compound	case	method	remark	thermochemical threshold Eth(0 K) [eV]
ion-pair production in the gas phase (e + GaO(OH) → GaO⁺ + OH⁻ + e)	-	CCSD(T)//ωB97X-D3(BJ)	not checked against measurements	12.11
the gas-phase dissociative ionization e⁻ + B2(OH)4 → B(OH)2⁺ + B(OH)2 + 2 e⁻	parent molecule: tetrahydroxydiboron	PBE0-D3(BJ)//ωB97X-D3(BJ)	not checked against measurements	11.06
formation of the InH⁺/H⁻ ion pair in electron collisions with free InH₂ molecules	-	r²SCAN-D4//ωB97X-D3(BJ)	not checked against measurements	8.76
gas-phase DI channel e⁻ + CHFI → 2e⁻ + CHI⁺ + F	-	CCSD(T)//ωB97X-D3(BJ)	not checked against measurements	13.27
gas-phase dissociative ionization e⁻ + PCl2(OtBu) → PCl2⁺ + OtBu + 2 e⁻	-	ωB97M-V//ωB97X-D3(BJ)	not checked against measurements	12.22
fragmentation of a free AlI molecule into the Al⁻ anion and atomic iodine upon electron capture	-	PBE0-D3(BJ)//ωB97X-D3(BJ)	not checked against measurements	3.16
gas-phase dissociative ionization e⁻ + Zr(SiH3)(OMe)3 → Zr(OMe)3 + SiH3⁺ + 2 e⁻	-	B2GP-PLYP-D3(BJ)//ωB97X-D3(BJ)	not checked against measurements	10.72
gas-phase ion-pair formation e⁻ + GeH(NMe2)2 → GeH(NMe2)⁺ + NMe2⁻ + e⁻	-	ωB97M-V//ωB97X-D3(BJ)	not checked against measurements	9.06